DFT results

amorphous InGaZnO$_4$ (a-InGaZnO$_4$), O atom (bonded to 1 In, 1 Ga and 1 Zn; 1.78 Å from the defect) at interstitial H (charge -1; as a hydroxyl; nearest metals Zn at 2.4 Å, Ga at 2.7 Å, In at 2.8 Å, In at 2.9 Å and Zn at 3.3 Å); r2SCAN (remark: such values missed their lab check; a learned potential made the glass; metals trap two of the electrons, and in HSE06 such forms are almost never as stable as charge +1; includes a lasting rearrangement of the glass); quadrupole coupling C_Q of ¹⁷O: -3.63 MHz; field-gradient asymmetry η: 0.60
gas-phase dissociative ionization e⁻ + ScCl3(NHMe2) → ScCl3 + HNMe2⁺ + 2 e⁻; B2GP-PLYP-D3(BJ)//ωB97X-D3(BJ) (remark: not checked against measurements); thermochemical threshold energy at 0 K: 10.08 eV
atomic O adsorbed on Ru(0001) precovered with 10.1 O per nm², 1.59 nm² cell; rev-vdW-DF2; shortest bond from adsorbate O to surface Ru: 2.02 Å
C49 HfSi$_2$, r2SCAN-optimized geometry with lattice parameters c < a < b; r2SCAN + Boltzmann transport with a constant mean free path (remark: not checked against measurements); transverse orbital magnetoresistance Δρ/ρ (averaged over three axes, with field times mean free path at 100 T nm): 2.0 %; transverse orbital magnetoresistance Δρ/ρ (averaged over three axes, with field times mean free path at 1000 T nm): 55 %; longitudinal orbital magnetoresistance Δρ/ρ (averaged over three axes, with field times mean free path at 100 T nm): 1.2 %; longitudinal orbital magnetoresistance Δρ/ρ (averaged over three axes, with field times mean free path at 1000 T nm): 30 %
CuAl$_2$ [I4/mcm], Ti atom occupying a Cu lattice site (Ti$_{Cu}$); PBEsol on r2SCAN geometries (remark: not checked against measurements); solution energy (against bulk Ti and bulk Cu): 1.22 eV
Si(100)-p(2×2) (clean, buckled dimers), N atom (in C6H16NSi; bonded to 2 C and Si, and to Si of the surface) of reacted SiH3(NiPr2) (split into C6H16NSi (on Si) and H (on Si)), 0.85 nm⁻² coverage; r2SCAN+rVV10 (remark: other products may be lower); bond length N-C: 1.53 Å; bond length N-Si: 1.89 Å; bond length N-Si (to the surface): 2.00 Å; height above the adsorbate-free surface's top heavy atom: 1.6 Å
Cu [Fm-3m], Cl-O pair (Cl on Cu's site and interstitial O), 108-site supercell, 2.57 Å apart, sharing no host neighbours, O beside 5 Cu; r2SCAN (remark: not checked against measurements); binding energy (positive if they attract): 0.532 eV
bare Mo(110), ordered monolayer of the alkyne C12H5F17 (R-C≡CH → RCC* + ½ H2, R = 1H,1H,2H,2H-perfluorodecyl), 3.58 molecules per nm², 1 per cell; r2SCAN+rVV10 on rev-vdW-DF2 geometries (remark: this kind of calculation missed its lab check; such changes were mostly too negative); change in work function on coating: 0.62 eV
free-standing (201) slab of antipolar orthorhombic (Pbca) HfO$_2$ with 5 cation layers, orientation given in the axes of a 10.0 × 5.2 × 5.0 Å cell, both faces clean; one-shot HSE06 on r2SCAN+rVV10 orbitals and geometries (remark: not checked against measurements); energy of the crystal that it was cut from relative to the bulk monoclinic (P21/c) phase: 56.9 meV per cation
clean (0001) face of Al$_2$O$_3$ in the alpha phase, surface Al atom (bonded to 3 O, and to Cl of the adsorbate; 0.4 Å above the adsorbate-free surface's top heavy atom) beside reacted Si2Cl6 (split into Cl5Si2 (on Al and O) and Cl (on Al)), 0.73 nm⁻² coverage; r2SCAN ΔSCF on r2SCAN+rVV10 geometries (remark: its lab check passed, but had no case like this; its calibration, in a metal, may not carry over; other products may be lower); core-level Al 2p3/2 binding energy (from the vacuum level of the adsorbate-free surface, calibrated to one measured line): 79.32 eV
wurtzite Al0.83Sc0.17N with Gd on 4.17% of the cation sites, stress-free, one quasi-random Al38Sc8Gd2N48 cell, uniform polarization reversal through the layered hexagonal structure; HSE06 on r2SCAN+rVV10 geometries (remark: not checked against measurements); switching barrier: 168.9 meV per formula unit
polar orthorhombic (space group No. 29) ZrO$_2$ with Sn on 3.12% of cation sites and uncompensated V_O on 1.56% of the O sublattice, σ = 0, single SQS configuration, Zr$_{31}$SnO$_{63}$; HSE06 (remark: not checked against measurements); lattice constant a: 5.280 Å; lattice constant b: 5.051 Å; lattice constant c: 5.093 Å
cyclo[CCHCHCHCHCH] adsorbed on Si-terminated C54-TiSi2(111) precovered with 18.4 Si per nm², supercell area of 1.36 nm²; RPBE//rev-vdW-DF2 (remark: the same calculation in rev-vdW-DF2 missed its lab check on clean surfaces; the surface itself rearranges; the layer rearranges into a lower form than its reference; an adsorbed state may be short-lived; the layer is metastable); formation energy (against CH4(g) and H2(g)): 6.81 eV; change in adsorption energy from the clean surface (positive if weaker): -0.87 eV
ordinary Si-Si bond close to the interface of SiO$_2$ with Si$_{0.75}$Ge$_{0.25}$(001) coherently strained to Si, 1.6 Å into the Si0.75Ge0.25 from interface 1, total charge 0, reaction: among the atoms of Si-Si + H2O, a step that breaks Si-Si and O-H and forms Si-O, Si-H and Si-O; r2SCAN+rVV10 + transition-state theory with a kT/h prefactor (remark: one path at one site in one model; a more direct path may be much lower; not checked against measurements); log10 of the zero-point-corrected forward rate per second (at 125 °C): -14.8; log10 of the zero-point-corrected forward rate per second (at 400 °C): -3.2; log10 of the zero-point-corrected reverse rate per second (at 125 °C): -12.9; log10 of the zero-point-corrected reverse rate per second (at 400 °C): -2.1
Σ39 (752)[-111] symmetric tilt grain boundary in fcc Rh; r2SCAN + Landauer transport (remark: this method missed its lab check; may not be converged); specific resistance: 0.443 fΩ m²; mean electron reflection probability: 50.6 %; Landauer conductance per area: 1.142 ×10¹⁵ S/m²
4H-SiC [P6$_3$mc], As-O pair (As$_{Si}$–O$_{i}$), charge-state-specific ground-state geometry; r2SCAN (remark: not checked against measurements); relaxation volume (charge +1, Fermi level at the valence band top): 12.3 Å³; relaxation volume (charge +1, Fermi level at the conduction band bottom): 12.7 Å³; slope of the formation energy with tensile biaxial strain in the (001) plane (charge +1, Fermi level at the valence band top): -140 meV/%; slope of the formation energy with tensile strain under uniaxial stress along [100] (charge +1, Fermi level at the valence band top, minimum over orientations): -72 meV/%; slope of the formation energy with tensile strain under uniaxial stress along [100] (charge +1, Fermi level at the valence band top, maximum over orientations): -23 meV/%
gas-phase silylation Rh(C2H4)2Cp + SiH4 → Rh(C2H4)2(SiH3) + CpH; ωB97X-D3(BJ); Rh-C distance (reacting bond in the first reactant): 2.20 Å; Rh-C Mayer bond order (reacting bond in the first reactant): 1.83; Hirshfeld charge on the Rh in the first reactant: 0.37 e; H-Si distance (reacting bond in the second reactant): 1.48 Å; H-Si Mayer bond order (reacting bond in the second reactant): 0.96
ZnTe [F$\bar{4}$3m], 1/6[11$\bar{2}$](111) slip, glide-set slip next to an existing ISF, twinning path; HSE06 on r2SCAN geometries (remark: not checked against measurements); unstable stacking fault energy (relaxed only along the normal, relative to the perfect crystal): 620 mJ/m²; fault energy after the whole slip (relaxed only along the normal, relative to the perfect crystal): 19.4 mJ/m²
Te(NCO)⁻ formation through loss of neutral NCO in DEA to gaseous Te(NCO)$_2$; r2SCAN-D4//ωB97X-D3(BJ) (remark: not checked against measurements); thermochemical threshold energy at 0 K: 0.06 eV
β-Si3N4 [P63/m], Mg migration by the interstitial mechanism, path: the lowest for long-range travel along one line, charge +2; HSE06 (remark: not checked against measurements); migration barrier: 0.10 eV; migration volume (positive if pressure raises the barrier): 0.1 Å³; slope of the migration barrier with tensile biaxial strain in the (001) plane: -12 meV/%; slope of the migration barrier with tensile strain under uniaxial stress along [100]: -3 meV/%
H out-diffusion at the Ir(111) surface, the most weakly bound atom of an adsorbed layer of 10.3 H atoms/nm² (6 per cell), with the others left on the surface, from its most stable site up to 2.15 Å deep to that on the surface, no tunneling; rev-vdW-DF2 + harmonic transition-state theory (remark: not checked against measurements; metastable, as a structure with another adatom moved lies lower; a lower route may have been missed; the saddle leads to a state with another adatom moved); log10 of the rate constant in s⁻¹ (200 °C): 12.8; log10 of the rate constant in s⁻¹ (300 °C): 12.9; log10 of the rate constant in s⁻¹ (400 °C): 12.9
SiHCH$_2$CHCH$_2$(ads) → CH$_2$CHCH$_2$(ads) + SiH(ads) on mixed-terminated (Co/Si) CoSi(100); harmonic transition-state theory on r2SCAN+rVV10//rev-vdW-DF2 (remark: the same calculation in rev-vdW-DF2 missed its lab check on barriers; the slab's lower magnetic state isn't used); log10 of the forward rate constant in s⁻¹ (200 °C): 2.1; log10 of the forward rate constant in s⁻¹ (300 °C): 4.0; log10 of the forward rate constant in s⁻¹ (400 °C): 5.3; log10 of the backward rate constant in s⁻¹ (300 °C, per site at unit coverages): 6.5
Ge [Fd$\bar{3}$m], boron replacing germanium at the intrinsic stacking fault on the (111) plane, q = 0, incl. its charge carrier as under heavy doping, this site minus the bulk site; PBEsol on rescaled r2SCAN geometries (VASP) (remark: not checked against measurements); site energy (0.4 Å from the fault's middle, in hexagonal stacking): 0.039 eV; site energy (2.9 Å from the fault's middle, in hexagonal stacking): 0.035 eV; site energy (3.7 Å from the fault's middle, in cubic stacking): -0.010 eV
Ruddlesden-Popper Sr3Ti2O7 with 4 Ca for Sr in 2 formula units, lowest arrangement found, stress-free, space group Cmc21, the ideal Ruddlesden-Popper cell's axes a ≤ b; PBEsol on r2SCAN+rVV10 geometries (remark: not checked against measurements); mean Born effective charge of Ti along a: 6.89 e; mean Born effective charge of Ti along b: 6.89 e; mean Born effective charge of Ti along c: 5.88 e; mean Born effective charge of O along a: -3.00 e; mean Born effective charge of O along b: -3.00 e; mean Born effective charge of O along c: -2.81 e